Simulation summary

## SmAgSi [P-62m, no. 189], (10-10)-oriented surface, terminated by half a plane of Ag over Si and, on the other side, terminated by half a plane of Ag over SmAgSi
r²SCAN results
average surface energy: 1.43 J/m²
mean surface stress (fxx + fyy)/2 (tension positive): 0.6 N/m

## Zn2As2O7 [C2/c], Zn vacancy, site 8f at 0.18 0.31 0.71
r²SCAN with HSE06 band edges results
E_ZPL (electron capture, initial charge -1): 2.18 eV
reorganization energy for electron capture by the q = -1 defect: 1.23 eV
average phonon energy for electron capture in charge state -1: 73 meV
lower bound on the HR factor for electron capture at charge -1: 16.9
classical CC-diagram barrier to nonradiative electron trapping by a defect of charge -1: 0.18 eV
PL band maximum ħω_max for radiative capture of a CBM electron in charge state -1: 0.94 eV

## Ti2VO5 [C2/c, no. 15], (100)-oriented surface, terminated by half a plane of VO over O, from the bulk band edges
r²SCAN+U results
electron affinity (EA): 3.6 eV

## Hf3ZrO8 [P1], Nb on Zr's site
r²SCAN with HSE06 band edges results
number of unpaired electrons (q = +1): 0.00
number of unpaired electrons (q = 0): 1
number of unpaired electrons (q = -1): 2

## Mg(NO3)2·2H2O [P2_1/c, no. 14]
r²SCAN+rVV10 results
1L electron affinity: 3.23 eV
layer thickness between outermost atomic planes: 4.35 Å
interlayer spacing in the crystal: 5.68 Å
closest atomic contact between neighboring layers: 1.94 Å

## sillimanite (Al2SiO5), nitrogen-on-oxygen substitution (N_O), 8d site (0.22, 0.01, 0.87)
HSE results
remark: further charges may be stable
acceptor level (0/-) above Ev: 2.98 eV
acceptor level (0/-) below Ec: 4.09 eV

## ordered Mg0.5Cd0.5SiP2 [I-4, no. 82], dysprosium-on-cadmium substitution (Dy_Cd)
r²SCAN with HSE06 band edges results
remark: 4f levels left out
donor level (+/0) above Ev: 1.99 eV
donor level (+/0) below Ec: 0.12 eV

## CaAl2Si2-type BaMg2As2, oxygen-on-arsenic substitution (O_As)
r²SCAN+rVV10 with HSE06 band edges results
donor level (+/0) above Ev: 1.44 eV
donor level (+/0) below Ec: 0.23 eV